DFT results

Q: What does PET-OMat-S (machine-learned potential) give for a rock-salt thorium monocarbide(0 0 1) slab (Fm-3m) (7.9 Å thick layer)?
A: The specific surface energy is 0.81 J/m².

Task: estimate the DFT-PBEsol result for a WSb2S(0 1 0) slab (C2/m) (7.9 Å thick layer).
Answer: specific surface energy 1.05 J/m²

Task: estimate the DFT-PBEsol result for the (11-20) surface of 15R-ZnS (R3m) (3.8 Å film).
Answer: specific surface energy 0.41 J/m²

Task: estimate the DFT (LDA) result for a Ba2PbF6(1 0 0) slab (Immm) (4.3 Å thick layer) (remark: doubtful: it includes the strain energy of another functional's geometry).
Answer: specific surface energy 0.56 J/m²

Q: What does DFT-r2SCAN give for the (100) surface of ZrNi2Cu (I4/mmm) (3.8 Å film)?
A: The specific surface energy is 2.10 J/m².

Task: estimate the PET-MAD-S 1.6 (machine-learned potential) result for the (110) surface of Ti2TaGe (P4/mmm) (7.0 Å film).
Answer: specific surface energy 2.02 J/m²

Task: estimate the DFT-r2SCAN result for a NbNiAs(1 0 0) slab (Pnma) (6.2 Å thick layer).
Answer: specific surface energy 2.28 J/m²

Task: estimate the PET-MAD-S 1.6 (machine-learned potential) result for the (100) surface of Nb5Bi (Cmmm) (6.9 Å film).
Answer: specific surface energy 1.88 J/m²

Q: What does TM give for a RuPtO4(0 1 0) slab (P2_1/c) (4.5 Å thick layer) (remark: doubtful: it includes the strain energy of another functional's geometry)?
A: The specific surface energy is 1.68 J/m².

Q: What does DFT-PBEsol give for the (100) surface of VNiSi (Pnma) (8.9 Å film) (remark: doubtful: the cells may be in different spin or electronic states, so their differences needn't come from the stated change)?
A: The specific surface energy is 3.24 J/m².

Q: What does DFT-HSE06 give for a CsKCd2P2(11-20) slab (P-3m1) (8.8 Å thick layer)?
A: The specific surface energy is 0.41 J/m².

Q: What does DFT-PBEsol give for the (101) surface of MgCeSn2 (I-42m) (13.5 Å film)?
A: The specific surface energy is 1.02 J/m².

Task: estimate the DFT-PBEsol result for a TlPtAsO6(11-20) slab (P312) (7.6 Å thick layer).
Answer: specific surface energy 1.37 J/m²

Q: What does DFT-PBEsol give for a Cd2Zn2S3Te(11-20) slab (R3m) (4.0 Å thick layer)?
A: The specific surface energy is 0.22 J/m².

Q: What does HISS give for a LaCu2GaSn(1 0 0) slab (P4/nmm) (8.7 Å thick layer) (remark: doubtful: it includes the strain energy of another functional's geometry)?
A: The specific surface energy is 1.27 J/m².

Q: What does DFT-HSE06 give for a Cu2P(1 1 1) slab (Fm-3m) (12.5 Å thick layer) (remark: doubtful: it includes the strain energy of another functional's geometry)?
A: The specific surface energy is 0.68 J/m².